Calculated properties

the (100) NbPtPd4 surface (Cmmm) (film 7.8 angstroms in thickness) was studied in r²SCAN+SOC, where its E_vac − EF equals 4.77 eV. Within r²SCAN+SOC, NbWTe4 (P-3m1) (remark: doubtful: a reported test of magnetic order or of stability may not show what is said of it) is found to have a DOS near EF (about ±0.4 eV) of 0.454 states/eV per atom.